Simulation summary

V2Se (P4/nmm) (on the lattice of V2Te) was studied in vdW-DF3-opt1 (remark: without LO-TO splitting), where its highest zone-center phonon equals 320 cm⁻¹.
Within r2SCAN meta-GGA, Fe5W3 (P4/mmm) (at 1.5 GPa) (remark: without LO-TO splitting) is found to have a highest zone-center phonon of 313 cm⁻¹.
RbIF (I4/mmm) (on the lattice of CsIF) was studied in HSE06 hybrid DFT (remark: without LO-TO splitting), where its highest zone-center phonon equals 233 cm⁻¹.
InGaPBi (P3m1) was studied in HSE06 hybrid DFT (remark: without LO-TO splitting), where its highest zone-center phonon equals 324 cm⁻¹.
Within DFT (PBEsol), GaZnNiLa (R3m) (remark: without LO-TO splitting) is found to have a highest zone-center phonon of 226 cm⁻¹.
Within rVV10, cinnabar-type HgO (+2.4% uniaxial strain along [0001]) (remark: without LO-TO splitting) is found to have a highest zone-center phonon of 534 cm⁻¹.
HfSSe (P3m1) (at 1.5 GPa) was studied in r²SCAN+D3(BJ) (remark: without LO-TO splitting), where its highest zone-center phonon equals 332 cm⁻¹.
Within rVV10, Sn2S3Te (Pm) (remark: without LO-TO splitting) is found to have a highest zone-center phonon of 285 cm⁻¹.
Within MEAM (force field), L10 PtCo (P4/mmm) (+1% uniaxial strain along [001]) (remark: without LO-TO splitting) is found to have a highest zone-center phonon of 218 cm⁻¹.
InAlSe3 (R3c) was studied in DFT (PBEsol) (remark: without LO-TO splitting), where its highest zone-center phonon equals 287 cm⁻¹.
Ti6O (P-31m) was studied in DFT (PBEsol) (remark: without LO-TO splitting), where its highest zone-center phonon equals 516 cm⁻¹.
CrAs2 (P6_3/mmc) was studied in DFT (PBEsol) (remark: without LO-TO splitting), where its highest zone-center phonon equals 405 cm⁻¹.
Au2KPSe4 (I222) (at 1.5 GPa) was studied in HISS (remark: without LO-TO splitting), where its highest zone-center phonon equals 466 cm⁻¹.
Within DFT (PBEsol), Mg5SSe4 (Immm) (remark: without LO-TO splitting) is found to have a highest zone-center phonon of 312 cm⁻¹.
Sn7S5SeTe (R3m) (on the lattice of Pb7S5SeTe) was studied in DFT (PBEsol) (remark: without LO-TO splitting), where its highest zone-center phonon equals 208 cm⁻¹.
Within DFT (PBEsol), ZrSi2C3 (Imm2) (remark: without LO-TO splitting) is found to have a highest zone-center phonon of 791 cm⁻¹.